{"formula": "the gas-phase reaction GaCpCl2 → GaCpCl + Cl", "xc": "r²SCAN-D4//PBE0-D3(BJ)", "remark": "not checked against measurements", "bond dissociation enthalpy (BDE) at 298 K [kJ/mol]": 405.9}
{"formula": "Ru single atom on a free-standing 1H-TaS₂ monolayer with a single O-for-S substitution in the top S layer", "xc": "RPBE on rev-vdW-DF2 geometries", "remark": "not checked against measurements", "ΔE‡ for passage through the sheet from the most stable site [eV]": 3.58}
{"formula": "underdense amorphous InGaZnO₄ of density 4.75 g/cm³", "case": "O atom (bonded to 2 In, 1 Ga and 1 Zn; 2.51 Å from the defect) at interstitial H (charge +1; as a hydroxyl; nearest metals Zn at 2.3 Å, Zn at 2.4 Å, In at 2.6 Å, Zn at 2.7 Å and Ga at 2.9 Å)", "xc": "DFT-r2SCAN", "remark": "such values missed their lab check; a learned potential made the glass", "¹⁷O quadrupolar coupling constant C_Q [MHz]": -2.87, "asymmetry parameter of the nuclear quadrupole interaction": 0.24}
{"formula": "ScAl₇N₈ (scandium aluminum nitride)", "sg": "Cm", "case": "carbon in an interstitial position (Cᵢ), ordered alloy", "xc": "r²SCAN with HSE06 band edges", "remark": "a lower state may be missing; such peaks were too low in GaN", "PL band maximum ħω_max for radiative capture of a VBM hole in charge state 0 [eV]": 1.96}
{"formula": "pristine Si(001)(2×1)", "case": "band of the twist of SiH2 bonded to two Si (mixed with the wag of SiH2 bonded to two Si; one mode per cell) at the reacting site after the step Si2H6(g) → Si2H5* + H* (at the two atoms of one dimer (bare Si and bare Si)), 2.4 nm² supercell", "xc": "DFT-PBEsol", "remark": "not checked against measurements; the product may have lower forms", "IR intensity per cell from the dynamic dipole normal to the surface [km/mol]": 0.0}
{"formula": "O₁₀P₃Pb₂", "sg": "Cm", "case": "r²SCAN geometry, c < a < b setting", "xc": "LAK + Boltzmann transport with a constant mean free path", "remark": "the same calculation in r2SCAN missed its lab check; so anisotropic that a polycrystal's value can lie far from the mean", "Hall carrier concentration nH at 295 K (from the magnitude of the mean RH) [×10²² cm⁻³]": 1.21, "Hall mobility at 295 K normalized to a 1 nm mean free path [cm²/(V s)]": 1.18}
{"formula": "initially bare (100) surface of TiN after replacing 8.4 N per nm² with 2 O each", "case": "removal of one surface atom as Ti(g), surface unit cell of 0.71 nm²", "xc": "rev-vdW-DF2//r²SCAN+rVV10", "remark": "not checked against measurements; a rebuilt layer, which a real surface needn't reach; an upper bound", "ΔE_rem (minimum over sites found, any ligands supplied by the surface) [eV]": 8.62}
{"formula": "gaseous TiCl3(OSiMe3)", "case": "name: trichloro(trimethylsiloxo)titanium", "xc": "binary-encounter-Bethe (BEB) theory on Hartree-Fock orbitals with an ωB97M-V threshold", "remark": "not checked against measurements; Hartree-Fock's electronic state may differ from DFT's", "maximum total electron ionization cross section σ_max [Å²]": 24.1, "electron kinetic energy at the ionisation cross-section peak (E_peak) [eV]": 76}
{"formula": "a free-standing (110) film of 10 cation layers cut from monoclinic (P21/c) Hf0.5Zr0.5O2", "case": "Hf and Zr in alternate planes, bare", "xc": "one-shot HSE06 on r²SCAN+rVV10 orbitals and geometries", "remark": "not checked against measurements; the k-mesh can miss a band edge", "ionization energy of the surface with the higher vacuum level [eV]": 6.72, "IP (surface with the lower vacuum level) [eV]": 6.64, "electron affinity (EA) at the higher-vacuum-level face [eV]": 1.52, "lower-vacuum-level-side electron affinity [eV]": 1.44, "calculated band-gap energy (counting any surface states) [eV]": 5.20}
{"formula": "*CH₃CH₂C(O)CHCHCHCH → *CH₃CHC(O)CHCHCHCH + *H over Ni(111)", "xc": "optB88-vdW//rev-vdW-DF2", "remark": "the same calculation in rev-vdW-DF2 missed its lab check", "ETS − EIS, with the adsorbed reactant as initial state [eV]": 0.48}
{"formula": "atomic Ir on a single SnS₂ sheet (1T polytype, isolated adatom)", "case": "surface reactions not excluded", "xc": "rev-vdW-DF2", "remark": "the same calculation in r2SCAN+rVV10 missed its lab check; it reacts with the surface, and a lower structure may well be missing", "adatom adsorption energy vs. free atom, sign chosen so that positive means bound [eV]": 6.17}
{"formula": "process e⁻ + Pt(CO)₄ → Pt(CO)₃⁻ + CO (DEA, gas phase)", "xc": "r²SCAN-D4//ωB97X-D3(BJ)", "remark": "not checked against measurements", "Eth (thermochemical, 0 K) [eV]": -0.81}
{"formula": "gas-phase dissociation MoCp2H → MoCpH + Cp", "xc": "ωB97M-V//ωB97X-D3(BJ)", "remark": "not checked against measurements; a ground state's spin is unsure", "bond strength (BDE, 0 K) [eV]": 4.93}
{"formula": "CH₃CO on CO-precovered Ir(111) (7.8 CO/nm²)", "case": "1.03 nm² surface supercell", "xc": "rev-vdW-DF2", "remark": "this method missed its lab check on clean surfaces; the layer rearranges into a higher form than its reference, and a lower one may exist", "E_form (ref. CH₄(g), H₂O(g), H₂(g)) [eV]": 1.73, "change in E_ads with respect to the pristine surface (positive = less strongly bound) [eV]": 0.44}
{"formula": "gas-phase reaction GeBr4 + HF → GeFBr3 + HBr", "xc": "transition-state theory on ωB97M(2)//PBE0-D3(BJ)", "remark": "not checked against measurements; the barrier from the reactants' complex may be much higher", "decadic logarithm of the rate per molecule (s⁻¹) at T = 200 °C with 100 Pa of the co-reactant": -10.6, "decadic logarithm of the rate per molecule (s⁻¹) at T = 300 °C with 100 Pa of the co-reactant": -8.1, "decadic logarithm of the rate per molecule (s⁻¹) at T = 400 °C with 100 Pa of the co-reactant": -6.4}
{"formula": "a-HfO₂ (6.7 OH/nm²)", "case": "reaction [C4H9O3P]H* + Hf(MeCp)2Me(OMe) → [C4H9O3P]Hf(MeCp)2(OMe)* + CH4 (Hf(MeCp)2Me(OMe) = methoxo(methyl)bis(methylcyclopentadienyl)hafnium) at a full inhibitor layer of butylphosphonic acid (bound by BuPO3H2 + OH* → PC4H10O3* + H2O; 3.3 per nm²), less one molecule per cell,, in-plane cell area 1.19 nm², pressure of the gas 10 Pa", "xc": "transition-state theory on optB88-vdW//r²SCAN+rVV10", "remark": "not checked against measurements; an unconfirmed saddle; one patch of a glass that a learned potential made; with estimated vibrations", "Arrhenius parameter Ea for the rate constant from the adsorbed state at 250 °C [eV]": 1.07, "log10(k/s⁻¹) from the adsorbed state at 250 °C": 3.1, "log10(k_rev/s⁻¹) at 250 °C": -6.1, "log10 of the reactive sticking coefficient at 250 °C": -2.2}
{"formula": "m-O₂Zr", "case": "migration of the Cl_O–Va_O pair, path: the lowest for long-range travel within one plane, charge +3", "xc": "DFT-PBEsol", "remark": "a rival form or path lies close; not checked against measurements", "pressure derivative of the migration barrier, dE_m/dP [Å³]": -7.6, "rate of change of the diffusion barrier with equibiaxial tensile strain in the (001) plane [meV/%]": -73, "slope of the hopping barrier versus tensile strain for uniaxial loading along [100] [meV/%]": 64}
{"formula": "polar orthorhombic (Pca2_1) Hf₀.₅Zr₀.₅O₂, Y on 6.25% of cation sites, Ga on 6.25% of cation sites, compensating O vacancies on 3.12% of O sites", "case": "zero external stress, single Hf₁₄Zr₁₄Y₂Ga₂O₆₂ SQS cell, concerted ferroelectric switching via tetragonal geometry", "xc": "r²SCAN+rVV10", "remark": "this method missed its lab check; the tetragonal structure is distorted; real films switch at far lower fields", "intrinsic coercive field from max. dE/dP along the path, forward switching [MV/cm]": 7.7, "intrinsic coercive field from max. dE/dP along the path, backward switching [MV/cm]": 4.0}
{"formula": "gas-phase dissociation EtCOOH → CH3CHC(O)OH + H", "case": "parent molecule: propionic acid", "xc": "ωB97M-V//ωB97X-D3(BJ)", "remark": "not checked against measurements", "bond strength (BDE, 0 K) [eV]": 3.93}
{"formula": "LaF₃(0001) surface", "case": "reaction La(C2H5)2* + F* + C2H6(g) → La(C2H5)3* + HF(g) at a top La atom (originally bonded to 9 F), surface unit cell of 1.33 nm²", "xc": "ωB97M-V//r²SCAN+rVV10", "remark": "not checked against measurements; a state may be metastable", "ΔE_rxn for the ligand-uptake step [eV]": 4.58}
{"formula": "fluorine substituting for oxygen in amorphous indium gallium zinc oxide (In:Ga:Zn = 2:1:2)", "case": "where the host O had bonds of 2.01 Å to Zn and 2.08, 2.19 and 2.24 Å to In, Fermi level at the bottom of the conduction band, with respect to 1/2 F₂ and 1/2 O₂", "xc": "HISS", "remark": "a learned potential made the glass; not checked against measurements; one site in one model; the ion has left its site, so it's more like an interstitial near a neutral vacancy", "formation energy in charge state -1 [eV]": 0.14}
{"formula": "Y-Ir compound Y₅Ir₃", "sg": "P6₃/mcm", "case": "r2SCAN lattice parameters and atomic positions", "xc": "LAK + Boltzmann transport with a constant mean free path", "remark": "not checked against measurements; the structure isn't fully relaxed", "orbital contribution to the transverse MR ratio (3-axis avg., B·λ = 100 T·nm) [%]": 3.3, "orbital contribution to the transverse MR ratio (3-axis avg., B·λ = 1000 T·nm) [%]": 83, "orbital LMR at B × MFP = 100 T nm (mean of three axes) [%]": 1.5, "orbital LMR at B × MFP = 1000 T nm (mean of three axes) [%]": 20}
{"formula": "beta-CSi", "case": "zirconium incorporated on the silicon sublattice (Zr_Si), electrically neutral", "xc": "r²SCAN + T-matrix and Boltzmann transport", "remark": "this method missed its lab check; may not be converged in the phonon mesh", "lattice thermal conductivity at 300 K for a defect concentration of 1 × 10¹⁷ cm⁻³ [W m⁻¹ K⁻¹]": 501, "lattice thermal conductivity (LTC) with 1 × 10^18 defects/cm^3 at T = 300 K [W m⁻¹ K⁻¹]": 473, "lattice heat conductivity for 1 × 10¹⁹ defects per cubic centimeter at 300 K [W m⁻¹ K⁻¹]": 376, "lattice thermal conductivity κL (300 K, 1e20 defects/cm³) [W m⁻¹ K⁻¹]": 210}
{"formula": "a Si dangling bond (backed by three O) near the interface of SiO2 on Si(001) under 1.5% biaxial tension", "case": "3.6 Å into the amorphous SiO2 from interface 2, total charge 0, reaction: Si• + H2 → Si-H + H", "xc": "RPBE", "remark": "one path at one site in one model; the same calculation in HSE06 missed its lab check", "ΔE‡ (forward) [eV]": 0.55, "reverse barrier [eV]": 0.00, "energy difference between final and initial states, E_f − Ei [eV]": 0.55}